Computed values

HSE run on monoclinic hafnium oxide (P2_1/c, monoclinic), Sn-Ta pair (Sn_Hf–Ta_Hf), M_tot = 1 μ_B at q = -2, M_tot = 2 μ_B at q = -3 (remark: the pair isn't bound at some charges; the host also self-traps holes; such values missed their lab check) finished: FWHM at 0 K of the luminescence from hole capture by a centre of charge -3 = 0.50 eV
r2SCAN with HSE06 band edges run on zinc-blende ZnS (F-43m), Ta on Zn's site, with the pure elements as reservoirs (remark: not checked against measurements) finished: defect formation energy at mid-gap = 2.04 eV, lowest-formation-energy charge state at midgap = 1 e
binary-encounter-Bethe (BEB) theory on G0W0 levels//ωB97X-D3(BJ) run on gaseous SiCl3(OtBu), name: (tert-butoxy)trichlorosilane (remark: not checked against measurements) finished: electron-impact total ionization cross section (TICS) at 100 eV = 24.5 Å², electron-impact total ionization cross section (TICS) at 200 eV = 19.3 Å², electron-impact total ionization cross section (TICS) at 500 eV = 11.2 Å², electron-impact total ionization cross section (TICS) at 1000 eV = 6.77 Å²
RPBE//r2SCAN+rVV10 run on GaN(0001) with 75% of the surface Ga atoms terminated by NH2 and 25% by NH3, after adsorption of 1.9 HCl/nm², reaction HCl(g) → HCl(surface, split or whole), 1.05 nm² slab cell (remark: not checked against measurements; a rebuilt layer, which a real surface needn't reach; the polar slab has an unscreened field) finished: average reaction energy from zero to this coverage = -1.15 eV, average reaction energy from 1.0 per nm² to this coverage = -1.28 eV
optB88-vdW//rev-vdW-DF2 run on reaction Al(C2H5)(EtCp)* → Al(EtCp)* + C2H5* on Al/Ru-terminated RuAl(110) (remark: this method puts whole depositions too far uphill; an adsorbate's ring lies on the surface, and has nearly left its metal) finished: reaction energy with each species adsorbed separately = 0.04 eV
optB88-vdW//rev-vdW-DF2 run on SiH3SiH2 on Ru(10-15) with 5.9 preadsorbed Si atoms per nm², slab cell with a surface area of 1.35 nm² (remark: the same calculation in rev-vdW-DF2 missed its lab check on clean surfaces; an adsorbate has partly split; an adsorbed state may be short-lived; the clean surface was searched harder than the layer) finished: E_ads − E_ads(clean surface), positive if weaker = 0.36 eV
RPBE//rev-vdW-DF2 run on reaction Al(acac)I* → Al(acac)* + I* on Al-terminated Ni2Al3(10-11), acac: acetylacetonate (remark: this method puts whole depositions too far uphill) finished: reaction energy with each species adsorbed separately = -0.06 eV
DFT-LDA run on polar orthorhombic (Pca21) HfO2 with N on 3.12% of the anion sites and compensating vacancies on 1.56% of the O sites, clamped to the polar phase's (001) plane at 0% biaxial strain, in its own lowest orientation, Hf32O61N2 cell (remark: not checked against measurements) finished: smallest pseudocubic lattice constant = 4.980 Å, middle pseudocubic lattice parameter = 5.016 Å, largest of the three pseudocubic cell lengths = 5.178 Å